{"formula": "tetragonal Mo2N", "sg": "#141", "case": "freestanding 0.75 nm (101) film, 12 atomic layers, Mo termination on both faces, as-cut d12 = 0.94 Å to the mixed Mo/N subsurface layer", "xc": "DFT (r2SCAN)", "remark": "this method missed its lab check on elements' work functions", "work function [eV]": 4.09}
{"formula": "4H-SiC(11-20) that is otherwise covered with H", "case": "reaction H2O(g) → OH* + H* (dissociative adsorption; OH goes to the Si atom and H to the C atom) at two bonded surface atoms (bare Si and bare C), 1.07 nm² simulation cell", "xc": "rev-vdW-DF2//r2SCAN+rVV10", "remark": "r2SCAN+rVV10 missed its lab check on barriers", "activation barrier (from the adsorbed state) [eV]": 0.09, "transition-state energy (relative to the separated reactants) [eV]": -0.80, "reverse barrier [eV]": 2.93}
{"formula": "reaction Ti(N(CH3)2)2(NH2)Cl* → Ti(N(CH3)2)2(NH2)* + Cl* on N/Ti-terminated TiN(100)", "xc": "harmonic transition-state theory on optB88-vdW//rev-vdW-DF2", "remark": "the same calculation in rev-vdW-DF2 missed its lab check on barriers; a lower minimum than the products' lies just after the saddle", "log10 of the backward rate constant in s⁻¹ (300 °C, per site at unit coverages)": 12.4}
{"formula": "aqueous cleavage of the Ti-N bond of Ti(OH)3-NHTi(OH)3 (a cluster model of the oxidised surface of a nitride of Ti) by oxalic acid", "case": "microsolvated by 3 extra waters, 1 mol/L etchant, metal binds the entering ligand first", "xc": "LC-ωPBE-D3(BJ)/SMD//B3LYP-D4", "remark": "this method missed its lab check; the change with temperature is unreliable; rough, as its top isn't a saddle; the metal has fewer neighbors than in many solids, so may react far more easily than its film; the metal may hold too few waters; ωB97M-V's barriers on metals are below measured ones; forms with a further bridge, which can be much lower, were left out", "log10 of the Eyring rate per bond in s⁻¹ (80 °C, 1 mol/L of etchant)": 2.7}
{"formula": "orthorhombic Lu2Ir3Si5", "sg": "#72", "case": "structure optimized with r2SCAN, axes chosen so that b > a > c", "xc": "DFT (r2SCAN)", "ballistic conductance per area (across the (001) plane) [×10¹⁵ S/m²]": 0.295, "ballistic conductance per area (across the (100) plane) [×10¹⁵ S/m²]": 0.222, "ballistic conductance per area (across the (010) plane) [×10¹⁵ S/m²]": 0.242, "ballistic conductance per area (across the (110) plane) [×10¹⁵ S/m²]": 0.245, "ballistic conductance per area (across the (101) plane) [×10¹⁵ S/m²]": 0.284, "ballistic conductance per area (across the (011) plane) [×10¹⁵ S/m²]": 0.281}
{"formula": "amorphous mixed oxide of indium, gallium and zinc in the atomic proportions 1:1:2", "case": "O vacancy (charge +1; the missing O was bonded to 2 Ga and 1 Zn; nearest metals Ga at 1.6 Å, Ga at 2.0 Å, Zn at 2.3 Å, Zn at 3.5 Å and Ga at 3.6 Å)", "xc": "HSE06 on r2SCAN geometries", "remark": "not checked against measurements; a learned potential made the glass; this form is never the stable one in HSE06", "standard deviation of the whole ESR pattern from In, Ga and H hyperfine splittings [mT]": 73.8, "standard deviation of the whole ESR pattern from In, Ga and H hyperfine splittings (without the nucleus that adds most) [mT]": 9.8, "participation ratio of the spin (as a share of a cell of about 160 atoms)": 0.040}
{"formula": "(2×1)-reconstructed Ge(100) surface with each dimer capped by one OH and one H and all OH on the same side of the row", "case": "band of the Ge-O stretch of O bonded to Ge and Si (mixed with the Si-O stretch of O bonded to Ge and Si; one mode per cell) at the reacting site after the step O-H* + SiMe3(NMe2) → O-SiMe3* + HNMe2, slab model with a cell area of 1.3 nm²", "xc": "rev-vdW-DF2", "remark": "the product may have lower forms", "mean length of the stretching bonds [Å]": 1.816}
{"formula": "the reaction CH3CH2CHC* → CH3CHCHC* + H* on Ni/Si-terminated NiSi(010) (axes b < a < c)", "xc": "optB88-vdW//rev-vdW-DF2", "remark": "the same calculation in rev-vdW-DF2 missed its lab check", "activation barrier from the adsorbed reactant [eV]": 0.78}
{"formula": "bare Mo(110)", "case": "surface Mo atom (bonded to 10 Mo, and to C of the adsorbate; level with the adsorbate-free surface's top heavy atom; one of 2 alike) beside the adsorbed product of the step Co(C5H5)(CO)* → Co(C5H5)* + CO* (earlier: CoCp(CO)2 dissociates at its bond to CO), coverage 0.89 per nm²", "xc": "r2SCAN on r2SCAN+rVV10 geometries", "remark": "the product may have lower forms", "Bader charge of Mo (ground state) [e]": 0.30, "Bader charge of Mo (with the core hole, counting its charge) [e]": -0.17}
{"formula": "In and La co-doped wurtzite AlN (12.5% and 12.5% of cation sites, respectively)", "case": "zero pressure, one Al36In6La6N48 SQS, single-domain state", "xc": "hybrid DFT (HSE06)", "remark": "the same calculation in r2SCAN+rVV10 missed its lab check", "piezoelectric constant d33 [pm/V]": 7.7, "piezoelectric constant d31 [pm/V]": -3.4, "piezoelectric constant d15 [pm/V]": -6.1, "piezoelectric constant d33,f of a clamped film (along c) [pm/V]": 5.21}
{"formula": "gaseous GaF3⁺", "case": "doublet, cation of: gallium trifluoride", "xc": "ωB97X-D3(BJ)", "harmonic wavenumber (mode 1 of 6 in ascending order) [cm-1]": 96, "harmonic wavenumber (mode 2 of 6 in ascending order) [cm-1]": 156, "harmonic wavenumber (mode 3 of 6 in ascending order) [cm-1]": 328, "harmonic wavenumber (mode 4 of 6 in ascending order) [cm-1]": 387, "harmonic wavenumber (mode 5 of 6 in ascending order) [cm-1]": 641, "harmonic wavenumber (mode 6 of 6 in ascending order) [cm-1]": 858}
{"formula": "polar orthorhombic ZrO2 (space group Pca2_1) with 12.5% of the cations replaced by In and 12.5% by Ta", "case": "fully relaxed Zr24In4Ta4O64 supercell, one special quasi-random structure", "xc": "r2SCAN+rVV10", "volume per cation site [Å³]": 33.70, "mean polar displacement of the anions from their fluorite sites [Å]": 0.283}
{"formula": "amorphous In-Ga-Zn oxide (In:Ga:Zn = 4:2:3)", "case": "O atom (bonded to 2 In and 2 Zn; 3.34 Å from the defect) at an O vacancy holding one H (charge -1; as H on metal; the missing O was bonded to 2 In and 2 Ga; nearest metals In at 1.5 Å, Zn at 1.7 Å, In at 2.3 Å, Ga at 2.8 Å and Ga at 3.7 Å)", "xc": "DFT (r2SCAN)", "remark": "not checked against measurements; a learned potential made the glass; metals trap two of the electrons, and in HSE06 such forms are almost never as stable as charge +1; without the cell's charged background, about 0.2 eV higher per unit of positive charge; with the core hole its sign may differ", "initial-state O 1s binding-energy shift (relative to its element's mean in the defect-free film) [eV]": 0.40, "initial-state O 1s binding-energy shift (relative to the same atom without the defect) [eV]": 0.36}
{"formula": "Al/Rh-terminated RhAl(110): Al(Me-amd)(CH3)2* -> Al(CH3)2* + Me-amd*", "case": "Me-amd: N,N'-dimethylacetamidinate", "xc": "rev-vdW-DF2", "remark": "this method missed its lab check; only an estimate, as no saddle converged", "activation barrier from the adsorbed reactant [eV]": 0.14, "energy of the transition state relative to the gas-phase reactant [eV]": -1.52}
{"formula": "alpha-Si3N4", "case": "Se_N, 6c site, 3-fold coordinated by silicon, average site–Si distance 1.73 Å", "xc": "hybrid DFT (HSE06)", "remark": "a further charge may be stable; this method missed its lab check", "highest stable charge [e]": 1, "lowest stable charge [e]": -3}
{"formula": "melt-quenched amorphous InGaZnO4 (quench rate 270 K/ps)", "case": "O atom (bonded to 2 In and 2 Zn; 3.23 Å from the defect) at an O vacancy holding two H (charge 0; as two H on metals; the missing O was bonded to 3 Zn; nearest metals Zn at 1.6 Å, Zn at 2.1 Å, Zn at 2.3 Å, Zn at 3.1 Å and In at 3.7 Å)", "xc": "LAK on r2SCAN geometries", "remark": "such values missed their lab check; a learned potential made the glass", "quadrupole coupling C_Q of ¹⁷O [MHz]": -1.63}
{"formula": "amorphous HfO2 with 6.7 OH groups/nm²", "case": "Hf atom (bonded to 4 N, and to O of the surface) of intact adsorbed Hf(NMe2)4, adsorbate coverage of 0.84 per nm²", "xc": "r2SCAN ΔSCF on r2SCAN+rVV10 geometries", "remark": "its lab check passed, but had no case like this; one small patch, and a learned potential made the glass; at best metastable, as a reacted form is lower; a bond of the surface opens; less sure for a transition metal in a compound", "core-level Hf 4f7/2 binding-energy shift (relative to the substrate's own line) [eV]": -0.44, "initial-state part of the Hf 4f7/2 shift (relative to the substrate's own line) [eV]": -0.53, "final-state (screening) part of the Hf 4f7/2 shift (relative to the substrate's own line) [eV]": 0.09}
{"formula": "amorphous mixed oxide of indium, gallium and zinc in the atomic proportions 1:1:4", "case": "Zn atom (neighbours O at 1.99, 2.00, 2.01 and 2.04 Å; H at 1.70 Å; nearest metal Zn at 3.02 Å; 1.7 Å from the defect) at interstitial H (charge 0; as H on metal; nearest metals Zn at 1.7 Å, Zn at 1.7 Å, Zn at 3.3 Å, Ga at 3.4 Å and In at 3.5 Å)", "xc": "HSE06 on r2SCAN geometries", "remark": "a learned potential made the glass; the structure isn't a minimum in HSE06; the isotropic part lacks core polarization; this form is never the stable one in HSE06", "isotropic ⁶⁷Zn hyperfine coupling [MHz]": -73.6, "principal ⁶⁷Zn hyperfine value (smallest in size) [MHz]": -56.3, "principal ⁶⁷Zn hyperfine value (middle in size) [MHz]": -70.3, "principal ⁶⁷Zn hyperfine value (largest in size) [MHz]": -94.1}
{"formula": "B2 PdCu", "sg": "#221", "case": "relaxed using the r2SCAN functional", "xc": "r2SCAN+SOC + Boltzmann transport with a constant mean free path", "remark": "the same calculation in r2SCAN missed its lab check; the mean Hall coefficient's sign depends on the scattering that is assumed", "ordinary weak-field Hall coefficient at 295 K (negative if electron-like) [×10⁻¹⁰ m³/C]": 1.29}
{"formula": "bare W(110) surface", "case": "(cyclopentadienyl)tris(dimethylamido)hafnium adsorbed on a full inhibitor layer of CF3COOH (bound by CF3COOH → C2OF3* + O* + ½ H2; 3.4 per nm²), 1.48 nm² periodic slab model", "xc": "transition-state theory on rev-vdW-DF2//r2SCAN+rVV10", "remark": "not checked against measurements; the adsorbed precursor is ionized, so this holds only at about one per cell; with estimated vibrations", "Arrhenius activation energy of molecular desorption (250 °C) [eV]": 1.03, "log10 of the rate constant of molecular desorption in s⁻¹ (150 °C)": 6.8, "log10 of the rate constant of molecular desorption in s⁻¹ (250 °C)": 9.2, "log10 of the rate constant of molecular desorption in s⁻¹ (350 °C)": 10.7}
{"formula": "fluorine-doped SnO2 (space group P42/mnm) with 2.08% of the oxygen substituted (1.1×10²¹ dopant atoms/cm³)", "case": "periodic charge-neutral doping, pristine r2SCAN lattice constants, SOC not included", "xc": "HSE06 on r2SCAN geometries", "remark": "this method missed its lab check", "rise of the absorption edge (undoped host with as many electrons in rigid bands) [eV]": 1.510, "optical effective mass (undoped host with as many electrons in rigid bands) [m_e]": 0.386, "unscreened plasma energy (undoped host with as many electrons in rigid bands) [eV]": 2.03}
{"formula": "Si–O hydrolysis (cluster: Si(OH)2F-OSi(OH)3, model for: SiO2, reagent and solvent: water)", "case": "associative reaction in pure water with 3 more waters included explicitly", "xc": "ωB97M-V/SMD//B3LYP-D4", "remark": "this method missed its lab check; the change with temperature is unreliable", "Gibbs energy barrier at 80 °C (largest rise from the reactants or any minimum reached first) [kJ/mol]": 62.6, "log10 of the Eyring rate per bond in s⁻¹ (80 °C, in pure water)": 3.6, "Gibbs energy barrier at 160 °C (largest rise from the reactants or any minimum reached first) [kJ/mol]": 80.1, "log10 of the Eyring rate per bond in s⁻¹ (160 °C, in pure water)": 3.3}
{"formula": "reaction Al(EtCp)Cl* → AlCl* + (EtCp)* on Al-terminated RuAl(100)", "xc": "harmonic transition-state theory on rev-vdW-DF2", "remark": "this method missed its lab check on barriers; no saddle, and the path may rise further", "log10 of the forward rate constant in s⁻¹ (200 °C)": 9.9, "log10 of the forward rate constant in s⁻¹ (300 °C)": 10.3, "log10 of the forward rate constant in s⁻¹ (400 °C)": 10.6, "log10 of the backward rate constant in s⁻¹ (300 °C, per site at unit coverages)": 10.4}
{"formula": "B1-phase AlN with Zn occupying 6.25% and W occupying 2.08% of cation sites", "case": "fully relaxed Al44Zn3WN48 supercell, one special quasi-random structure", "xc": "DFT-PBEsol", "remark": "the same calculation in HSE06 missed its lab check", "calculated band gap (counting any defect levels) [eV]": 1.26}
{"formula": "PH3 adsorbed on bare Ru(0001)", "case": "coverage 0.99 per nm², intact", "xc": "RPBE", "remark": "at best metastable, as a reacted form is lower in r2SCAN+rVV10", "shortest bond from adsorbate P to surface Ru [Å]": 2.32}
{"formula": "bare Cu(111)", "case": "C atom (bonded to 2 H and 2 C; one of 2 alike) of intact adsorbed BuNH2, coverage 1.14 per nm²", "xc": "PBEsol ΔSCF on r2SCAN+rVV10 geometries", "remark": "its lab check passed, but had no case like this; the hole is probably overscreened in this small cell", "core-level C 1s binding energy (from the Fermi level, calibrated to one measured line) [eV]": 285.04}
{"formula": "atomic O on the Rh(111) surface", "case": "1.8 O atoms/nm², most stable site", "xc": "rev-vdW-DF2", "remark": "this method missed its lab check on pure metals", "adsorption energy (O taken from gaseous H2O minus H2, negative if exothermic) [eV]": 0.14}
{"formula": "gaseous PO(OH)⁻", "case": "doublet, anion of: hydroxooxophosphorus", "xc": "ωB97X-D3(BJ)", "shortest P-O distance (center to ligand) [Å]": 1.531, "longest P-O distance (center to ligand) [Å]": 1.722, "O-P-O angle [degrees]": 104}
{"formula": "Σ13 (431)[-111] symmetric tilt grain boundary in fluorite CoSi2", "xc": "RPBE", "remark": "not checked against measurements; may include another fault beside the boundary; a lower structure may exist", "work of separation [J/m²]": 2.28}
{"formula": "Hf0.5Zr0.5O2:Ge (Pca2₁, Ge on 3.12% of cation sites)", "case": "unstressed, a single quasi-random Zr16Hf15GeO64 supercell, uniform P reversal in which polar and spacer layers trade places", "xc": "DFT (LDA)", "remark": "the same calculation in r2SCAN+rVV10 missed its lab check; another path to the same state is lower; real films switch at far lower fields", "intrinsic coercive field from the path's steepest slope (forward) [MV/cm]": 19.1, "intrinsic coercive field from the path's steepest slope (backward) [MV/cm]": 19.1}
{"formula": "gas-phase dissociative ionization e⁻ + RhMeCl2 → RhCl2⁺ + CH3 + 2 e⁻", "xc": "B2GP-PLYP-D3(BJ)//ωB97X-D3(BJ)", "remark": "not checked against measurements; a ground state's spin is unsure", "thermochemical threshold energy at 0 K [eV]": 11.93}
{"formula": "ring-C6 adsorbed on Ru/Si-terminated CsCl-type RuSi(110)", "case": "ring-C6: a ring of bare carbon atoms", "xc": "optB88-vdW//rev-vdW-DF2", "remark": "the same calculation in rev-vdW-DF2 missed its lab check; the surface itself rearranges", "formation energy (against CH4(g) and H2(g)) [eV]": 11.41}